Simulation summary

compound; symmetry; case; method; W magnetic moment [μB]
cubic Ir; Fm-3m; tungsten as a solute on the (111) face, W adsorbed against a close-packed step (type B, triangular microfacet), adatom spacing 8.1 Å along the step, unreconstructed vicinal (332) with 12.5 Å terraces; PBEsol; 0.0